{"compound": "HfO2", "space_group": "Pca21, #29", "system": "Mg incorporated on the Hf sublattice paired with Mg incorporated on the Hf sublattice", "method": "HSE06", "remark": "the host may rearrange around Mg_Hf(0)", "pairing energy for Mg_{Hf}^-2 + Mg_{Hf}^0 -> (Mg_{Hf}-Mg_{Hf})^-2 (positive if bound) [eV]": 1.10}
{"compound": "ordered Hf0.5Zr0.5O2", "space_group": "Pc, #7", "system": "Sc incorporated on the Hf sublattice paired with Ga incorporated on the Hf sublattice, atomically ordered alloy", "method": "PBE0", "remark": "the host may rearrange around Ga_Hf–Sc_Hf(0)", "pairing energy for Ga_{Hf}^0 + Sc_{Hf}^0 -> (Ga_{Hf}-Sc_{Hf})^0 (positive if bound) [eV]": 0.89}
{"compound": "monoclinic O2Zr", "system": "F incorporated on the O sublattice paired with C incorporated on the O sublattice", "method": "PBE0", "remark": "C_O–F_O(+7) may not be converged; C_O(+6) may not be converged", "pairing energy for C_{O}^+6 + F_{O}^+1 -> (C_{O}-F_{O})^+7 (positive if bound) [eV]": -0.62}
{"compound": "beta-Ga2O3", "space_group": "C2/m, #12", "system": "native Ga interstitial paired with Al incorporated on the Ga sublattice", "method": "HSE06", "pairing energy for Al_{Ga}^0 + Ga_{i}^+3 -> (Al_{Ga}-Ga_{i})^+3 (positive if bound) [eV]": 0.11, "pairing energy for Al_{Ga}^0 + Ga_{i}^+1 -> (Al_{Ga}-Ga_{i})^+1 (positive if bound) [eV]": -0.02}